First-principles data

At the r2SCAN+rVV10 level, the reaction O-H* + O-SiHMe2* → (O)2SiMe2* + H2 (later ligand exchange; following O-H* + SiH2Me2 → O-SiHMe2* + H2; the grafted Si is bonded to one O of the surface) on amorphous SiO2 with 4.1 OH/nm² (surface cell area 1.45 nm²) (remark: one patch of a glass that a learned potential made) shows a H-H distance at the transition state (a bond that the reaction forms) of 1.06 Å, a Si-O distance at the transition state (a bond that the reaction forms) of 1.87 Å, a H-O distance at the transition state (a bond that the reaction forms) of 1.36 Å, a O-H distance at the transition state (a bond that the reaction breaks, shorter of two) of 1.09 Å, a O-H distance at the transition state (a bond that the reaction breaks, longer of two) of 1.15 Å and a Si-H distance at the transition state (a bond that the reaction breaks) of 1.72 Å.